Calculated properties

Li3UN3 (space group Pm-3m) was studied in HSE06, where its calculated energy gap equals 1.01 eV.